PBEsol on HSE06 geometries gives Si on Hf's site next to Sr on Hf's site in monoclinic HfO2 (P21/c) (charge -1, spin 1/2, about C1 symmetry, nucleus: Si with 5 O at 1.67 to 1.84 Å, part of the defect, 3.0 Å from the atom with the most spin) (remark: this charge is never the stable one) a Voronoi atomic spin population ρ of -0.001 electrons. hybrid DFT (HSE06) gives a Mo interstitial in 4H-SiC (4H polytype, charge +1, spin 1/2, about C3v symmetry, nucleus: Mo with 6 Si at 2.19 to 2.57 Å and 6 C at 2.19 to 2.31 Å, part of the defect and with the most spin) a Voronoi atomic spin population ρ of 0.603 electrons, an integrated s spin density inside the atomic PAW sphere of 0.002 electrons, a site-projected net spin of p character (PAW sphere) of 0.001 electrons and a Nd↑ − Nd↓ in the atom's PAW sphere of 0.517 electrons.